Simulation summary

| Compound | Space group | Functional | Remark | Magnetic moment [μB per atom] |
|---|---|---|---|---|
| PbLuCuS$_{3}$ | Cmcm, #63 | r²SCAN+rVV10 | - | 0.00 |
| Tl$_{4}$MnI$_{6}$ | Im$\bar{3}$m, #229 | r²SCAN+U+rVV10 | - | 0.00 |
| LiCuSc$_{2}$Se$_{4}$ | R$\bar{3}$m, #166 | r²SCAN+rVV10 | - | 0.00 |
| Ba$_{2}$CaGa$_{6}$ | P6/mmm, #191 | DFT (r2SCAN) | - | 0.00 |
| AgFeF$_{5}$ | C2/c, #15 | r²SCAN+U | - | 0.00 |
| HfRhSn | P$\bar{6}$2m, #189 | DFT (r2SCAN) | - | 0.00 |
| RbCuNiF$_{6}$ | Imma, #74 | DFT (r2SCAN) | - | 0.00 |
| LiBaTaSe$_{4}$ | I$\bar{4}$, #82 | r²SCANh | - | 0.00 |
| Ta3As2Te2 | R3m | r²SCAN+rVV10 | - | 0.00 |
| VMnRu2 | Fm-3m | DFT (r2SCAN) | - | 1.01 |
| Pr2CdZn2 | Immm | DFT (PBE) | 4f moments left out | 0.00 |
| WO3 | R3 | r²SCAN+D4 | - | 0.00 |
| La(OH)3 | P1 | r²SCAN+D4 | - | 0.00 |
| NaMnF4 | I-42m | r²SCAN+U+rVV10 | - | 0.00 |
| Ti2AgZn | P4/mmm | optB86b-vdW | - | 0.00 |
| CsMoCl$_{4}$ | C2/m, #12 | r²SCAN+U+rVV10 | - | 0.00 |
| TiFeB | Pnma | DFT (PBEsol) | - | 0.00 |
| LaMnNi$_{3}$Cu | P6$_{3}$/mmc, #194 | DFT (r2SCAN) | - | 0.74 |
| K$_{2}$SeS$_{2}$ | Cmc2$_{1}$, #36 | DFT (r2SCAN) | - | 0.00 |
| Sc$_{2}$Pb | P4/nmm, #129 | DFT (r2SCAN) | the magnetic order is undecided | 0.03 |
| C$_{2}$Cl$_{6}$ | C2/m, #12 | r²SCAN+rVV10 | - | 0.00 |
| Ba$_{2}$Ge$_{5}$S$_{12}$ | P1, #1 | HSEsol | - | 0.00 |
| Fe4F13 | Cm | r²SCAN+U | - | 0.06 |
| Fe2SeS3 | Pc | r²SCAN+rVV10 | - | 0.00 |